SrVHO$_{2}$ [P4/mmm, No. 123]
functional: r2SCAN and HSE06
highest infrared-active longitudinal optical mode frequency: 1676 cm⁻¹

Tl3Co(NO2)6 [Fm-3]
functional: r2SCAN+U
highest infrared-active longitudinal optical mode frequency: 1431 cm⁻¹

CaLaPTe [R3m, No. 160]
functional: r2SCAN and r2SCAN+rVV10
highest infrared-active longitudinal optical mode frequency: 291 cm⁻¹

Ca$_{2}$NF [Fd$\bar{3}$m, No. 227]
functional: DFT-r2SCAN
highest infrared-active longitudinal optical mode frequency: 568 cm⁻¹

SrAlSiN3 [P21]
functional: DFT-r2SCAN
highest infrared-active longitudinal optical mode frequency: 1047 cm⁻¹

SnV$_{4}$O$_{12}$ [C2, No. 5]
functional: DFT-r2SCAN
highest infrared-active longitudinal optical mode frequency: 1075 cm⁻¹

SrLaFeSnO$_{6}$ [Pc, No. 7]
functional: r2SCAN+U and HSE06
highest infrared-active longitudinal optical mode frequency: 705 cm⁻¹

Sr$_{2}$FeCrAsO$_{3}$ [P4/nmm, No. 129]
functional: r2SCAN and PBEsol+U
highest infrared-active longitudinal optical mode frequency: 693 cm⁻¹

Ruddlesden-Popper Ca$_{3}$Ru$_{2}$O$_{7}$
functional: PBEsol+U
highest infrared-active longitudinal optical mode frequency: 693 cm⁻¹

BaTb$_{2}$ZnO$_{5}$ [Pnma, No. 62]
functional: DFT-r2SCAN
highest infrared-active longitudinal optical mode frequency: 601 cm⁻¹

Nb$_{3}$O$_{7}$F [Cm, No. 8]
functional: DFT-r2SCAN
highest infrared-active longitudinal optical mode frequency: 990 cm⁻¹

C$_{3}$H$_{10}$Mn$_{2}$N$_{2}$Se$_{2}$ [Cmc2$_{1}$, No. 36]
functional: r2SCAN+rVV10 and HSE06
highest infrared-active longitudinal optical mode frequency: 3378 cm⁻¹

Y$_{2}$AlF$_{9}$ [P$\bar{3}$m1, No. 164]
functional: DFT-r2SCAN
highest infrared-active longitudinal optical mode frequency: 694 cm⁻¹

Cr$_{3}$(PO$_{4}$)$_{2}$ [P2$_{1}$/c, No. 14]
functional: r2SCAN+U and PBEsol+U
highest infrared-active longitudinal optical mode frequency: 1189 cm⁻¹

CdZn4Se4S [Imm2]
functional: DFT-r2SCAN
highest infrared-active longitudinal optical mode frequency: 326 cm⁻¹

Ba$_{5}$B$_{4}$O$_{10}$F$_{2}$ [C2/c, No. 15]
functional: DFT-r2SCAN
highest infrared-active longitudinal optical mode frequency: 1430 cm⁻¹